DFT results

elementary step Si2H6(ads) + Br(ads) → SiH3SiH2(ads) + HBr(ads) on tetragonal WSi2(112) with Si termination by harmonic transition-state theory on r2SCAN+rVV10//rev-vdW-DF2 (remark: the same calculation in rev-vdW-DF2 missed its lab check on barriers; a lower path, on which other bonds change too, may exist) => log10 k_fwd (s⁻¹ per site, unit coverages) at 200 °C -1.0, log10 k_fwd (s⁻¹ per site, unit coverages) at 300 °C 1.2, log10 k_fwd (s⁻¹ per site, unit coverages) at 400 °C 2.8, 300 °C reverse rate constant per site at unit coverages, log10(k/s⁻¹) 6.7
*WOCl4 + *Zn → *WOCl3 + *ZnCl on W(110) by harmonic transition-state theory on RPBE//rev-vdW-DF2 (remark: only an estimate, as no saddle converged) => log10 k_fwd (s⁻¹ per site, unit coverages) at 200 °C 13.0, log10 k_fwd (s⁻¹ per site, unit coverages) at 300 °C 13.1, log10 k_fwd (s⁻¹ per site, unit coverages) at 400 °C 13.1, 300 °C reverse rate constant per site at unit coverages, log10(k/s⁻¹) 4.1
surface dissociation step O2(ad) → 2 O(ad) on rhodium(111) by harmonic transition-state theory on rev-vdW-DF2 (remark: this method missed its lab check on barriers) => decadic logarithm of the forward rate coefficient in s⁻¹ at 200 °C 12.3, decadic logarithm of the forward rate coefficient in s⁻¹ at 300 °C 12.4, decadic logarithm of the forward rate coefficient in s⁻¹ at 400 °C 12.5, 300 °C reverse rate constant per site at unit coverages, log10(k/s⁻¹) -11.0, log10 of the fraction of gas-phase collisions with the surface that lead to reaction at 300 °C 0.0
the reaction CH3CCH* → CH3CC* + H* on Al-terminated Al3Ta(110) by harmonic transition-state theory on r2SCAN+rVV10//rev-vdW-DF2 (remark: the same calculation in rev-vdW-DF2 missed its lab check on barriers) => decadic logarithm of the forward rate coefficient in s⁻¹ at 200 °C 0.9, decadic logarithm of the forward rate coefficient in s⁻¹ at 300 °C 3.2, decadic logarithm of the forward rate coefficient in s⁻¹ at 400 °C 4.8, 300 °C reverse rate constant per site at unit coverages, log10(k/s⁻¹) 7.4, log10 of the fraction of gas-phase collisions with the surface that lead to reaction at 300 °C -0.1
step from cyclo[C(CHCH)CHCHCHCH]* and O* (initial state) to cyclo[C(CHC)CHCHCHCH]* and OH* (final state) on the Mo(110) facet by harmonic transition-state theory on rev-vdW-DF2 (remark: this method missed its lab check on barriers) => log10 k_fwd (s⁻¹ per site, unit coverages) at 200 °C 0.0, log10 k_fwd (s⁻¹ per site, unit coverages) at 300 °C 2.3, log10 k_fwd (s⁻¹ per site, unit coverages) at 400 °C 3.9, 300 °C reverse rate constant per site at unit coverages, log10(k/s⁻¹) 9.9
*C2H4 + *O → *CH2CH + *OH on Cu(111) by harmonic transition-state theory on optB88-vdW//rev-vdW-DF2 (remark: the same calculation in rev-vdW-DF2 missed its lab check on barriers) => log10 k_fwd (s⁻¹ per site, unit coverages) at 200 °C 2.6, log10 k_fwd (s⁻¹ per site, unit coverages) at 300 °C 4.3, log10 k_fwd (s⁻¹ per site, unit coverages) at 400 °C 5.5, 300 °C reverse rate constant per site at unit coverages, log10(k/s⁻¹) 5.8
dissociation of adsorbed C2H4 into CH2CH* and H* on Si-terminated CoSi2(111) by harmonic transition-state theory on optB88-vdW//rev-vdW-DF2 (remark: the same calculation in rev-vdW-DF2 missed its lab check on barriers) => decadic logarithm of the forward rate coefficient in s⁻¹ at 200 °C 4.2, decadic logarithm of the forward rate coefficient in s⁻¹ at 300 °C 5.7, decadic logarithm of the forward rate coefficient in s⁻¹ at 400 °C 6.8, 300 °C reverse rate constant per site at unit coverages, log10(k/s⁻¹) 3.3, log10 of the fraction of gas-phase collisions with the surface that lead to reaction at 300 °C -6.2
P2* dissociation into 2 P* on the Si-terminated (112) surface of tetragonal MoSi2 by harmonic transition-state theory on RPBE//rev-vdW-DF2 (remark: the surface itself rearranges) => decadic logarithm of the forward rate coefficient in s⁻¹ at 200 °C 8.5, decadic logarithm of the forward rate coefficient in s⁻¹ at 300 °C 9.3, decadic logarithm of the forward rate coefficient in s⁻¹ at 400 °C 9.8, 300 °C reverse rate constant per site at unit coverages, log10(k/s⁻¹) 7.3
Mo(NH)F5* → MoF5* + NH* on the Mo/N-terminated β-Mo2N(001) surface by harmonic transition-state theory on RPBE//rev-vdW-DF2 => decadic logarithm of the forward rate coefficient in s⁻¹ at 200 °C 4.5, decadic logarithm of the forward rate coefficient in s⁻¹ at 300 °C 5.8, decadic logarithm of the forward rate coefficient in s⁻¹ at 400 °C 6.7, 300 °C reverse rate constant per site at unit coverages, log10(k/s⁻¹) -8.0
reaction Ru(dmbd)(CO)* → Ru(CO)* + dmbd* on Ru(10-15), dmbd: 2,3-dimethylbutadiene by harmonic transition-state theory on rev-vdW-DF2 (remark: this method missed its lab check on barriers; the saddle has no imaginary mode on a rigid slab; the barrier may be too low, as DFT didn't follow the whole path) => decadic logarithm of the forward rate coefficient in s⁻¹ at 200 °C 8.6, decadic logarithm of the forward rate coefficient in s⁻¹ at 300 °C 9.4, decadic logarithm of the forward rate coefficient in s⁻¹ at 400 °C 10.0, 300 °C reverse rate constant per site at unit coverages, log10(k/s⁻¹) 6.4
splitting of adsorbed C2 into 2 adsorbed carbon atoms on the (110) face of IrAl terminated by aluminum and iridium by harmonic transition-state theory on r2SCAN+rVV10//rev-vdW-DF2 (remark: the same calculation in rev-vdW-DF2 missed its lab check on barriers; the surface itself rearranges; only an estimate, as no saddle converged) => decadic logarithm of the forward rate coefficient in s⁻¹ at 200 °C -13.6, decadic logarithm of the forward rate coefficient in s⁻¹ at 300 °C -9.0, decadic logarithm of the forward rate coefficient in s⁻¹ at 400 °C -5.7, 300 °C reverse rate constant per site at unit coverages, log10(k/s⁻¹) 3.1
dissociation of adsorbed PH2 into adsorbed PH and an adsorbed H atom on Si-terminated MnP-type RhSi(011) (axes b < a < c) by harmonic transition-state theory on optB88-vdW//rev-vdW-DF2 (remark: the same calculation in rev-vdW-DF2 missed its lab check on barriers) => decadic logarithm of the forward rate coefficient in s⁻¹ at 200 °C 8.5, decadic logarithm of the forward rate coefficient in s⁻¹ at 300 °C 9.3, decadic logarithm of the forward rate coefficient in s⁻¹ at 400 °C 9.9, 300 °C reverse rate constant per site at unit coverages, log10(k/s⁻¹) 7.3